crystal  symmetry  method  field gradient Vzz (Cs) [×10²¹ V/m²]  field gradient's asymmetry (Cs)  quadrupole coupling size (Cs) [MHz]  highest NQR line (Cs) [MHz]  field gradient Vzz (S) [×10²¹ V/m²]  field gradient's asymmetry (S)
Cs₂Co₃S₄  #72  r2SCAN  -6.09  0.33  0.505  0.107  -2.94  0.37